Simulation summary

(101) face of alpha-cristobalite SiO<sub>2</sub> with 2.4 O-bound trimethylsilyl groups and 2.4 OH groups per square nanometre, O atom (in C4H8O; bonded to C, and to Si of the surface) of reacted butanal (turned into C5H11O (with CH3 from the slab, on Si)), at a coverage of 0.61/nm² | r2SCAN on r2SCAN+rVV10 geometries (remark: one of several forms of this termination; other products may be lower) | ground-state Bader charge of O: -1.39 e | q<sub>Bader</sub>(O) with the core hole (hole charge included): -0.79 e | increase in the adsorbate's Bader electron population with the core hole (an overestimate of the charge transfer): 0.33
clean W(110), C atom (bonded to 3 C and Ru) of intact adsorbed Ru(EtCp)2, at a coverage of 0.88/nm² | RPBE ΔSCF on r2SCAN+rVV10 geometries (remark: not checked against measurements; partly dissociated, with a bond stretched by over 18%) | core-level C 1s binding-energy shift (relative to C bonded to 3 C and Ru in gaseous Ru(EtCp)2, after adding the adsorbate-free surface's work function): -0.56 eV
tetragonal BaTiO<sub>3</sub>, aluminum incorporated on the barium sublattice (AlBa) | DD-RSH-CAM (remark: the perfect host is probably unstable at 0 K; this method missed its lab check) | (+1/0) charge transition level above the VBM: 3.65 eV | (+1/0) charge transition level below the CBM: 0.70 eV
dimerized Si(100)-(2×1) surface saturated with one H atom per dimer atom, reaction Si-H* + Hf(MeCp)2Me(OMe) → Si-Me* + HfH(MeCp)2(OMe) (Hf(MeCp)2Me(OMe) = methoxo(methyl)bis(methylcyclopentadienyl)hafnium), 1.18 nm² surface unit cell | ωB97M-V//r2SCAN+rVV10 (remark: r2SCAN+rVV10 missed its lab check on barriers) | transition-state energy relative to the adsorbed state: 1.46 eV | E<sub>TS</sub> − E(separated reactants): 0.61 eV
Si(001)/nitrided SiO<sub>2</sub>/HfO<sub>2</sub> stack, Si atom (bonded to 1 O at 1.72 Å and 2 Si at 2.44 Å; 0.0 Å from the defect's centre; at the Si/SiO2 interface at the channel's upper face) at a Si dangling bond (backed by two Si and one O) (charge -1; at the Si/SiO2 interface at the channel's upper face) in a stack | HSE06 ΔSCF (remark: atoms' shifts narrowly missed their lab check; one small model of the interface; the frozen core made Si's shifts 12% too large in test molecules) | BE(Si 2p) − mean BE(Si 2p inside defect-free Si): -0.54 eV
gas-phase dissociative electron attachment e⁻ + c-C4F8 → c-C4F7⁻ + F, parent molecule: octafluorocyclobutane | B2GP-PLYP-D3(BJ)//ωB97X-D3(BJ) (remark: not checked against measurements) | thermochemical onset at 0 K: 1.67 eV
m-HfO<sub>2</sub> (-111) slab in vacuum (P21/c, 2 cation layers), adsorbate density 4 H<sub>2</sub>O/44 Å² on each face | PBEsol on r2SCAN+rVV10 geometries (remark: not checked against measurements) | excess energy over the bulk monoclinic (P21/c) polymorph and free H<sub>2</sub>O molecules at 0 K: -349.1 meV per cation
the reaction MoO2I2* → MoO2I* + I* on Mo(110) precovered with 10.7 O per nm², 1.12 nm² cell | harmonic transition-state theory on RPBE//rev-vdW-DF2 (remark: the layer rearranges into a higher form than its reference, and a lower one may exist; it may split as it lands; the layer has a lower arrangement that the search missed; the barrier may be far too high, as the path may not begin at the reactant's lowest pose; no saddle was found on the path) | log10 of the forward rate coefficient in s⁻¹ at 200 °C: 8.8 | log10 of the forward rate coefficient in s⁻¹ at 300 °C: 9.6 | log10 of the forward rate coefficient in s⁻¹ at 400 °C: 10.2
In-Ga-Zn oxide (amorphous, 2:3:1 metal atomic ratio), In atom (bonded to 5 O; 2.86 Å from the defect) at interstitial H (charge +1; as a hydroxyl; nearest metals In at 2.7 Å, In at 2.8 Å, In at 2.9 Å, In at 2.9 Å and In at 3.0 Å) | r2SCAN (remark: not checked against measurements; a learned potential made the glass; without the cell's charged background, about 0.2 eV higher per unit of positive charge; with the core hole its sign may differ) | initial-state In 1s core-level binding energy shift relative to the In average in the defect-free film: 0.01 eV | initial-state In 1s core-level binding energy shift relative to the same atom in the defect-free structure: 0.04 eV
α-AlF3 in R-3c, interstitial Mo, with the pure elements as reservoirs | HSE06 (remark: a lower state may be missing; a hybrid suits this metal reservoir poorly; not checked against measurements) | E<sub>form</sub> (E<sub>F</sub> at midgap): 6.06 eV | favoured charge state with the Fermi energy at the middle of the band gap: 2 e | energy of formation for net charge +4 with the electron chemical potential at the VBM: -9.59 eV | energy of formation for net charge +3 with the electron chemical potential at the VBM: -8.67 eV | energy of formation for net charge +2 with the electron chemical potential at the VBM: -4.48 eV | energy of formation for net charge +1 with the electron chemical potential at the VBM: 1.86 eV
dissociation of adsorbed SiBrN(CH<sub>3</sub>)<sub>2</sub> into SiN(CH<sub>3</sub>)<sub>2</sub>* and Br* on Si-terminated Mo<sub>3</sub>Si(110) | rev-vdW-DF2 (remark: this method missed its lab check) | E<sub>TS</sub> − E<sub>IS</sub>, with the adsorbed reactant as initial state: 0.43 eV
gas-phase dissociative ionization e⁻ + SnF(dmamp) → Sn(dmamp)⁺ + F + 2 e⁻, dmamp: 1-dimethylamino-2-methyl-2-propoxo | ωB97M-V//ωB97X-D3(BJ) (remark: not checked against measurements) | thermochemical onset at 0 K: 10.86 eV
transition state of the gas-phase reaction Si(CH3)2(N(CH3)2)2 + Si(OH)2(OSiH3)2 → Si(CH3)2(N(CH3)2)(OSi(OH)(OSiH3)2) + HN(CH3)2, singlet path; second reactant: a molecular model of a geminal silanol; surface modeled: silica | ωB97X-D3(BJ) | H-N distance (forming bond): 1.04 Å | Mayer bond order between the bond-forming H and N atoms: 0.86
reaction Ti(N(CH3)2)2(C2H5)Cl* → Ti(N(CH3)2)2(C2H4)Cl* + H* on Al-terminated γ-TiAl(110) | harmonic transition-state theory on rev-vdW-DF2 (remark: this method missed its lab check on barriers; further bonds break past the saddle) | log10 of the forward rate coefficient in s⁻¹ at 200 °C: 7.5 | log10 of the forward rate coefficient in s⁻¹ at 300 °C: 8.4 | log10 of the forward rate coefficient in s⁻¹ at 400 °C: 9.0 | log10 of the reverse rate coefficient in s⁻¹ per surface site at 300 °C, for unit coverages of the reacting species: 8.6
gas-phase reaction Al(CH2CHCH2)(C2H5)2 → AlH(CH2CHCH2)(C2H5) + C2H4 | transition-state theory on ωB97M-V//PBE0-D3(BJ) with Lindemann falloff (remark: this method missed its lab check on main-group rates; a bond opens before this saddle, over an unknown barrier) | common logarithm of an upper bound to k in s⁻¹ at 300 °C, N<sub>2</sub> bath gas at 100 Pa: 0.4
the reaction Ti(NH2)I2* → Ti(NH)I2* + H* on N/Ti-terminated TiN(100) | r2SCAN+rVV10//rev-vdW-DF2 (remark: this method puts whole depositions too far uphill) | ΔE<sub>rxn</sub> (species adsorbed separately): 0.31 eV